1. bare GaN(10-10), surface Ga atom (bonded to 3 N, and to O of the adsorbate; level with the adsorbate-free surface's top heavy atom; Ga-N 1.91 to 1.94 Å, Ga-adsorbate O 2.08 Å) beside intact adsorbed CO2, coverage 1.01 per nm²: HSE06 ΔSCF on r2SCAN+rVV10 geometries (remark: its lab check passed, but had no case like this; its calibration, in a metal, may not carry over) BE(Ga 2p3/2) relative to E_vac of the surface prior to adsorption (single-line experimental calibration) 1122.74 eV
2. bare (010)-oriented β-Ga2O3 surface, surface Ga atom (bonded to H and 3 O; level with the adsorbate-free surface's top heavy atom) beside reacted trisilylamine (split into H8NSi3 (on Ga and O) and H (on Ga)), coverage 0.73 × 10¹⁴ cm⁻²: PBEsol ΔSCF on r2SCAN+rVV10 geometries (remark: its lab check passed, but had no case like this; the surface is metastable, as it has a lower form; its calibration, in a metal, may not carry over; other products may be lower) BE(Ga 2p3/2) relative to E_vac of the surface prior to adsorption (single-line experimental calibration) 1123.07 eV